Simulation summary

| crystal | case | functional | remark | result |
|---|---|---|---|---|
| amorphous form of In2O3 | O atom (bonded to 3 In; 2.77 Å from the defect) at an O vacancy holding two H (charge 0; as two H on metals; the missing O was bonded to 4 In; nearest metals In at 2.1 Å, In at 2.4 Å, In at 2.7 Å, In at 2.8 Å and In at 3.5 Å) | HSE06 on r²SCAN geometries | such values missed their lab check; a learned potential made the glass; includes a lasting rearrangement of the glass | quadrupole coupling C_Q of ¹⁷O 4.56 MHz |
| amorphous phase of In-Ga-Zn-O with 2:2:1 cation stoichiometry | O atom (bonded to 1 In, 2 Ga and 1 Zn at 1.82 to 2.30 Å), defect-free, quenched sample 4 | LAK on r²SCAN geometries | such values missed their lab check; a learned potential made the glass | quadrupole coupling C_Q of ¹⁷O -3.49 MHz |
| a-InGaO (In:Ga = 3:1) | O atom (bonded to 4 In; 3.26 Å from the defect) at an O vacancy (charge 0; the missing O was bonded to 3 In; nearest metals In at 1.7 Å, In at 2.0 Å, In at 2.1 Å, In at 3.7 Å and In at 3.7 Å) | r2SCAN | such values missed their lab check; a learned potential made the glass; the structure isn't a minimum in HSE06; it may ionize in a larger cell | quadrupole coupling C_Q of ¹⁷O 1.92 MHz; field-gradient asymmetry η 0.73 |
| amorphous phase of In-Ga-Zn-O with 5:1:3 cation stoichiometry | O atom (bonded to 2 In, 1 Ga and 1 Zn; 2.54 Å from the defect) at interstitial H (charge -1; as a hydroxyl; nearest metals In at 2.4 Å, In at 2.6 Å, In at 2.6 Å, Ga at 2.7 Å and In at 3.0 Å) | r2SCAN | such values missed their lab check; a learned potential made the glass; the structure isn't a minimum in HSE06; it may ionize in a larger cell; metals trap two of the electrons, and in HSE06 such forms are almost never as stable as charge +1 | quadrupole coupling C_Q of ¹⁷O -3.11 MHz; field-gradient asymmetry η 0.88 |
| a-InZnO (In:Zn = 1:1) | O atom (bonded to 2 In and 2 Zn at 2.01 to 2.31 Å), defect-free, quenched sample 2 | r2SCAN | such values missed their lab check; a learned potential made the glass | quadrupole coupling C_Q of ¹⁷O 3.00 MHz; field-gradient asymmetry η 0.89 |
| amorphous Ga-Zn oxide (Ga:Zn = 1:5) | O atom (neighbours Ga at 1.85 Å (which has 4 O), Zn at 1.91 Å (4 O), Zn at 1.98 Å (3 O); 2.44 Å from the defect) at an O vacancy (charge 0; the missing O was bonded to 1 Ga and 3 Zn; nearest metals Zn at 1.3 Å, Zn at 1.6 Å, Zn at 1.8 Å, Ga at 2.3 Å and Zn at 3.3 Å) | r2SCAN | such values missed their lab check; a learned potential made the glass | quadrupole coupling C_Q of ¹⁷O 3.62 MHz; field-gradient asymmetry η 0.28 |
| amorphous phase of In-Ga-Zn-O with 1:3:6 cation stoichiometry | O atom (bonded to 2 Ga and 1 Zn at 1.79 to 1.96 Å), defect-free, quenched sample 1 | HSE06 on r²SCAN geometries | such values missed their lab check; a learned potential made the glass | quadrupole coupling C_Q of ¹⁷O 5.08 MHz |
| amorphous form of Ga2O3 | O atom (bonded to 3 Ga at 1.80 to 1.92 Å) (the lower in coupling of 2 such), defect-free, quenched sample 2 | LAK on r²SCAN geometries | such values missed their lab check; a learned potential made the glass | quadrupole coupling C_Q of ¹⁷O 4.01 MHz |
| amorphous InGaZnO4 of low density (5.53 g/cm³) | O atom (bonded to 2 Ga and 1 Zn; 3.14 Å from the defect) at interstitial H (charge +1; as a hydroxyl; nearest metals Zn at 2.5 Å, Ga at 2.5 Å, Zn at 2.5 Å, Ga at 2.7 Å and Zn at 3.0 Å) | LAK on r²SCAN geometries | such values missed their lab check; a learned potential made the glass | quadrupole coupling C_Q of ¹⁷O 4.86 MHz |
| amorphous In-Ga-Zn oxide (In:Ga:Zn = 4:2:3) | O atom (bonded to 3 In and 1 Ga; 3.17 Å from the defect) at an O vacancy holding one H (charge -1; as H on metal; the missing O was bonded to 2 In and 1 Ga; nearest metals In at 1.9 Å, In at 2.1 Å, Ga at 2.9 Å, In at 3.1 Å and Ga at 3.2 Å) | LAK on r²SCAN geometries | such values missed their lab check; a learned potential made the glass; it may ionize in a larger cell; metals trap two of the electrons, and in HSE06 such forms are almost never as stable as charge +1; includes a lasting rearrangement of the glass; the sign means little, as η is near 1 | quadrupole coupling C_Q of ¹⁷O -3.88 MHz |
| amorphous In-Ga oxide (In:Ga = 1:5) | O atom (neighbours Ga at 1.98 Å (which has 4 O), Ga at 2.09 Å (4 O), In at 2.14 Å (6 O), In at 2.28 Å (5 O); 2.52 Å from the defect) at an O vacancy holding two H (charge 0; as two H on metals; the missing O was bonded to 1 In and 3 Ga; nearest metals Ga at 2.1 Å, Ga at 2.1 Å, In at 2.3 Å, Ga at 2.8 Å and In at 3.5 Å) | LAK on r²SCAN geometries | such values missed their lab check; a learned potential made the glass | quadrupole coupling C_Q of ¹⁷O -1.92 MHz; field-gradient asymmetry η 0.73 |
| amorphous phase of In-Ga-Zn-O with 10:1:1 cation stoichiometry | O atom (bonded to 4 In at 2.10 to 2.37 Å), defect-free, quenched sample 1 | LAK on r²SCAN geometries | such values missed their lab check; a learned potential made the glass | quadrupole coupling C_Q of ¹⁷O 1.25 MHz |
| amorphous phase of In-Ga-Zn-O with 2:1:1 cation stoichiometry | O atom (bonded to 2 In and 1 Ga at 1.91 to 2.14 Å), defect-free, quenched sample 3 | r²SCAN with semicore states | such values missed their lab check; a learned potential made the glass | quadrupole coupling C_Q of ¹⁷O 6.22 MHz |
| a-GaZnO (Ga:Zn = 5:1) | O atom (bonded to 3 Ga; 3.63 Å from the defect) at an O vacancy (charge 0; the missing O was bonded to 3 Ga; nearest metals Ga at 1.5 Å, Ga at 1.9 Å, Ga at 2.5 Å, Ga at 3.1 Å and Ga at 3.5 Å) | HSE06 on r²SCAN geometries | such values missed their lab check; a learned potential made the glass | quadrupole coupling C_Q of ¹⁷O 5.34 MHz |
| amorphous In-Ga-Zn oxide (In:Ga:Zn = 1:2:1) | O atom (bonded to 2 Ga and 1 Zn; 2.87 Å from the defect) at an O vacancy holding one H (charge -1; as H on metal; the missing O was bonded to 1 In, 2 Ga and 1 Zn; nearest metals Zn at 1.8 Å, In at 2.2 Å, Ga at 2.4 Å, Ga at 3.1 Å and Zn at 3.4 Å) | r2SCAN | such values missed their lab check; a learned potential made the glass; it may ionize in a larger cell; metals trap two of the electrons, and in HSE06 such forms are almost never as stable as charge +1 | quadrupole coupling C_Q of ¹⁷O 5.38 MHz; field-gradient asymmetry η 0.42 |
| amorphous In-Ga-Zn oxide (In:Ga:Zn = 4:1:1) | O atom (bonded to 3 In; 3.92 Å from the defect) at interstitial H (charge +1; as a hydroxyl; nearest metals Ga at 2.5 Å, In at 2.5 Å, In at 2.5 Å, Zn at 2.7 Å and In at 3.3 Å) | LAK on r²SCAN geometries | such values missed their lab check; a learned potential made the glass | quadrupole coupling C_Q of ¹⁷O 4.70 MHz |
| amorphous phase of In-Ga-Zn-O with 1:1:2 cation stoichiometry | O atom (bonded to 3 Zn at 1.83 to 1.92 Å), defect-free, quenched sample 1 | LAK on r²SCAN geometries | such values missed their lab check; a learned potential made the glass | quadrupole coupling C_Q of ¹⁷O 4.17 MHz |
| a-InGaO (In:Ga = 2:1) | O atom (neighbours Ga at 1.81 Å (which has 4 O), In at 2.13 Å (5 O), In at 2.15 Å (7 O); 2.25 Å from the defect) at an O vacancy (charge +2; the missing O was bonded to 2 In and 2 Ga; nearest metals Ga at 2.2 Å, In at 2.6 Å, In at 2.7 Å, Ga at 2.7 Å and Ga at 3.4 Å) | r2SCAN | such values missed their lab check; a learned potential made the glass | quadrupole coupling C_Q of ¹⁷O 5.49 MHz; field-gradient asymmetry η 0.37 |
| a-GaZnO (Ga:Zn = 1:1) | O atom (bonded to 1 Ga and 3 Zn; 2.89 Å from the defect) at an O vacancy (charge 0; the missing O was bonded to 3 Ga; nearest metals Ga at 1.5 Å, Ga at 1.7 Å, Ga at 2.7 Å, Zn at 3.1 Å and Zn at 3.2 Å) | LAK on r²SCAN geometries | such values missed their lab check; a learned potential made the glass | quadrupole coupling C_Q of ¹⁷O 2.60 MHz |
| amorphous phase of In-Ga-Zn-O with 2:1:2 cation stoichiometry | O atom (bonded to 1 In, 1 Ga and 1 Zn; 2.53 Å from the defect) at an O vacancy (charge 0; the missing O was bonded to 2 Ga and 1 Zn; nearest metals Ga at 1.4 Å, Ga at 1.7 Å, Zn at 2.0 Å, Zn at 3.0 Å and In at 3.2 Å) | LAK on r²SCAN geometries | such values missed their lab check; a learned potential made the glass | quadrupole coupling C_Q of ¹⁷O 4.49 MHz |
| amorphous phase of In-Ga-Zn-O with 3:1:1 cation stoichiometry | O atom (bonded to 4 In at 2.11 to 2.36 Å), defect-free, quenched sample 1 | r²SCAN with semicore states | such values missed their lab check; a learned potential made the glass | quadrupole coupling C_Q of ¹⁷O 2.90 MHz |
| amorphous phase of In-Ga-Zn-O with 3:1:2 cation stoichiometry | O atom (bonded to 2 In and 1 Ga at 1.88 to 2.13 Å), defect-free, quenched sample 7 | r2SCAN | such values missed their lab check; a learned potential made the glass | quadrupole coupling C_Q of ¹⁷O 3.31 MHz; field-gradient asymmetry η 0.35 |
| a-InGaO (In:Ga = 1:2) | O atom (bonded to 3 Ga; 1.74 Å from the defect) at an O vacancy (charge 0; the missing O was bonded to 1 In and 2 Ga; nearest metals Ga at 1.4 Å, Ga at 2.0 Å, In at 2.1 Å, Ga at 3.4 Å and Ga at 3.4 Å) | LAK on r²SCAN geometries | such values missed their lab check; a learned potential made the glass | quadrupole coupling C_Q of ¹⁷O 4.72 MHz |
| a-InGaO (In:Ga = 1:1) | O atom (bonded to 1 In and 2 Ga at 1.88 to 2.17 Å), defect-free, quenched sample 1 | r2SCAN | such values missed their lab check; a learned potential made the glass | quadrupole coupling C_Q of ¹⁷O 4.38 MHz; field-gradient asymmetry η 0.53 |